{"compound": "wurtzite AlN with In on 16.7% of the cation sites, with the dopants confined to every second basal plane", "system": "stress-free, Al40In8N48 cell", "method": "DFT (LDA)", "static dielectric constant perpendicular to c at fixed strain": 8.75, "static dielectric constant along c at fixed strain": 9.97}
{"compound": "wurtzite Al₀.₆₇Sc₀.₃₃N containing 16.7 at.% yttrium relative to total cations", "system": "(0001)-oriented film at -3% biaxial strain, single Al₂₄Sc₁₆Y₈N₄₈ special quasirandom structure", "method": "DFT (PBEsol)", "remark": "not checked against measurements", "static dielectric constant perpendicular to c at fixed strain": 11.07, "static dielectric constant along c at fixed strain": 14.29}
{"compound": "GaN (wurtzite), Ca content 8.33% and Zr content 8.33% of cation sites", "system": "(0001)-oriented film at 0% biaxial strain, single Ga₄₀Ca₄Zr₄N₄₈ special quasirandom structure", "method": "r²SCAN+rVV10", "remark": "not checked against measurements", "static dielectric constant perpendicular to c at fixed strain": 10.58, "static dielectric constant along c at fixed strain": 12.61}
{"compound": "wurtzite GaN with Li on 12.5% of the cation sites and Nb on 12.5% of the cation sites", "system": "stress-free, one quasi-random Ga36Li6Nb6N48 cell", "method": "r²SCAN+rVV10", "remark": "not checked against measurements; the gap is narrow, which makes responses unsure", "static dielectric constant perpendicular to c at fixed strain": 12.26, "static dielectric constant along c at fixed strain": 27.50}